Simulation summary

| Formula | Space group | System | Functional | Remark | Result |
|---|---|---|---|---|---|
| SnSiO4 | Cmmm | +2.4% biaxial strain in the (001) plane | PBE | without LO-TO splitting | ω$_{max}$(Γ) 762 cm⁻¹ |
| Al$_{3}$InN$_{4}$ | P3m1 | -2.4% uniaxial strain along [0001] | PET-OMat-S (machine-learned potential) | - | volume 11.7 Å³/atom |
| Ga3AlN4 | C2/m | - | r2SCAN | - | crystallographic density D$_{x}$ 6.642 g/cm3; average nearest-neighbor distance 2.062 Å; lattice parameter along the a axis 9.345 Å; cell parameter along the b axis 4.177 Å; lattice parameter c 8.366 Å; cell angle beta (conventional cell) 116.5 degrees |
| O$_{4}$Pb$_{3}$Zn | P4mm | +0.5% uniaxial strain along [100] | r²SCAN+rVV10 | - | m$_{h}$* (harmonic average over directions) 1.530 mₑ; ΔE vs. the undeformed cell 0.031 meV per atom; axial stress under uniaxial loading (tensile positive) 0.080 GPa |
| Sc2Ge2Te5 | P-3m1 | P-3m1 order with 29% unlike pairs | rev-vdW-DF2 | - | theoretical band gap 0.63 eV |
| Fe$_{2}$TiV | P4/mmm | - | LDA | - | density of states N(E) averaged over approximately E$_{F}$ ± 0.2 eV 1.070 states/eV per atom; average Fermi velocity 2.175 10⁵ m/s; spin polarization near the Fermi level 43.03 %; maximum site-projected spin moment 0.356 μ_B |
| CuGe$_{2}$O$_{5}$Zr | P3m1 | - | PBE | - | theoretical band gap 0.00 eV |
| sinoite (N$_{2}$OSi$_{2}$) | - | +1% uniaxial strain along [100] | LDA | - | m$_{h}$* (harmonic average over directions) 1.997 mₑ |
| Na2La2Zr3O10 | I4/mmm | at 2 GPa | r²SCAN+rVV10 | - | average electron effective mass 0.62 mₑ |
| hcp Y | - | - | BLYP | - | density of states N(E) averaged over approximately E$_{F}$ ± 0.2 eV 2.058 states/eV per atom; average Fermi velocity 2.469 10⁵ m/s |
| InO$_{7}$ScSi$_{2}$ | C2 | -2% biaxial strain in the (010) plane | PBE | - | average electron effective mass 0.56 mₑ |
| AlNa$_{3}$P$_{2}$ | C2/c | -4.5% biaxial strain in the (001) plane, other dimensions held | PBEsol | doubtful: it relaxed to a cell whose proportions differ from the given one's by over 8% | average electron effective mass 0.48 mₑ |